Calculated properties

crystal	space group	theory	result
CoNiGa₂	Fm3̄m	r²SCAN	largest atomic moment 1.18 μB; magnetisation 0.33 T; size of the spin polarisation at Fermi level 23 %; lead of parallel spins over the best other order 35 meV per magnetic atom
α-strontium germanate	-	DD-RSH-CAM with spin-orbit coupling	calculated excess of the least direct gap over the band gap by DD-RSH-CAM 0.06 eV
chalcopyrite cadmium germanium arsenide(103) surface	I4̄2d	r2SCAN+rVV10	surface energy 0.75 J/m²
Ca₄NF₅	P2/m	r2SCAN+rVV10	volume 14.1 Å³ per atom